AlN, Fe_Al defect, charge +1, spin 2, about C3v symmetry, nucleus: Al with 4 N at 1.88 to 1.94 Å, 3.06 Å from the atom with the most spin, mean of 3 alike / r2SCAN on HSE06 geometries / aluminum-27 nuclear quadrupole coupling eQV_zz/h 6.00 MHz / N↑ − N↓ in the atom's Voronoi cell 0.005 electrons
alpha-Al2O3 in R-3c, Ge on Al's site next to Mg on Al's site, charge -1, spin 1/2, about C3 symmetry, nucleus: Al with 6 O at 1.85 to 2.00 Å, 3.53 Å from the atom with the most spin, mean of 3 alike / hybrid DFT (HSE06) (remark: this charge is never the stable one) / aluminum-27 nuclear quadrupole coupling eQV_zz/h -3.72 MHz / η 0.59 / N↑ − N↓ in the atom's Voronoi cell 0.002 electrons / d-projected spin magnetization within the atom's PAW sphere 0.001 electrons